Crystal	Functional	Excess volume per area, ΔV/A [Å]	Shortest Al–Al interatomic distance [Å]	Shortest Al–Ti interatomic distance [Å]	Shortest Ti–Ti interatomic distance [Å]
asymmetric 71° grain boundary (1 0 1)/(-4 3 -5) in D022 Al3Ti	r²SCAN	0.34	2.47	2.57	2.82